Simulation summary

r2SCAN + SOC gives holes in Ag6SeSF2 (P1) (remark: The undoped crystal's own electrons and holes change the coefficient by 10 μV/K or more up to 10¹⁸ per cm³ at 600 K and up to 10¹⁹ at 900 K, and the second set's often at heavier doping and lower temperature too. Those values, of which some even have their sign reversed, hang on the gap, and on giving electrons and holes the same relaxation time. r2SCAN usually makes a gap too narrow. HSE06 gives these bands a gap of 1.28 eV) a Seebeck coefficient at 600 K (doping 1e+18 per cm³) of 636 μV/K, a Seebeck coefficient at 600 K (doping 1e+19 per cm³) of 452 μV/K, a Seebeck coefficient at 600 K (doping 1e+20 per cm³) of 257 μV/K and a Seebeck coefficient at 600 K (doping 1e+21 per cm³) of 87 μV/K.
HSE06 + SOC gives hole carriers in Bi2WO6 (Pca2_1) (remark: The holes are so heavy that they may hop rather than move in bands, which the calculation assumes) a Seebeck coefficient at 600 K (doping 1e+18 per cm³) of 800 μV/K, a Seebeck coefficient at 600 K (doping 1e+19 per cm³) of 602 μV/K, a Seebeck coefficient at 600 K (doping 1e+20 per cm³) of 403 μV/K and a Seebeck coefficient at 600 K (doping 1e+21 per cm³) of 205 μV/K.
DFT-r2SCAN gives BiRuO4 (C2/c) (T/K = 600) a frequency below which heat is carried in 100 nm grains (50%) of 73 cm-1 and a frequency below which heat is carried in 100 nm grains (90%) of 318 cm-1.
r2SCAN+rVV10 predicts that SbPoCl (P6_3mc) (remark: without LO-TO splitting) has a highest zone-center phonon of 206 cm⁻¹.
r2SCAN+U gives CuNi2TeO6 (P1) (at 300 K) a lattice thermal conductivity (a) of 9.2 W/(m K), a lattice thermal conductivity (b) of 8.3 W/(m K) and a lattice thermal conductivity (c) of 8.8 W/(m K).
r2SCAN+U gives MnTi(SO4)3 (R3c) a mean phonon frequency (Mn) of 185 cm-1, a mean phonon frequency (Ti) of 321 cm-1, a mean phonon frequency (S) of 684 cm-1 and a mean phonon frequency (O) of 508 cm-1.
r2SCAN+rVV10 gives CsCl-type CsBr (Pm-3m) a vibrational free energy (50 K) of 10 meV/atom, a vibrational free energy (100 K) of -2 meV/atom, a vibrational free energy (200 K) of -41 meV/atom, a vibrational free energy (298 K) of -92 meV/atom, a vibrational free energy (600 K) of -294 meV/atom and a vibrational free energy (1000 K) of -622 meV/atom.
r2SCAN+rVV10 and r2SCAN predicts that MgAl2Te4 (I-4) has a strongest infrared line of 290 cm-1, a strongest infrared line's intensity of 562 km/mol, a total infrared intensity of 2046 km/mol and a highest polar longitudinal frequency of 345 cm-1.
r2SCAN+rVV10 gives CmHBr2 (P63/mmc) an isochoric specific heat at 298 K of 0.190 J/(g K).
DFT-r2SCAN gives YInSeS (P-6m2) a refractive indices for light polarised (across c) of 2.799 and a refractive indices for light polarised (along c) of 2.972.
r2SCAN+U predicts that LaMoO4 (C2/c) (T/K = 300) has a lattice thermal conductivity of 3.1 W/(m K), an isotopically pure lattice thermal conductivity of 3.1 W/(m K), a lattice thermal conductivity in 100 nm grains of 2.4 W/(m K), a lattice thermal diffusivity of 1.3 mm²/s, an isochoric heat capacity of 2.37 MJ/(m³ K) and a heat capacity weighted anharmonic linewidth percent of frequency of 3.4.
DFT-r2SCAN predicts that pyrite-type SiN2 has a static dielectric constant of 10.7.
HSE06 + SOC predicts that ZnP4 (P4_12_12) has a undoped Seebeck coefficient (900 K) of 53 μV/K.
r2SCAN+U gives perovskite SmMnO3 (remark: 4f levels left out) a calculated band gap of 0.38 eV.
DFT-r2SCAN gives Ag4TiS4 (I-42m) a powder d of 42.6 pm/V, a largest d with pump and harmonic polarised alike of 58.2 pm/V and a Miller ratio of 0.190 pm/V.
r2SCAN+rVV10 gives Sr6N2Te3 (I4/mmm) an isochoric specific heat at 298 K of 0.275 J/(g K).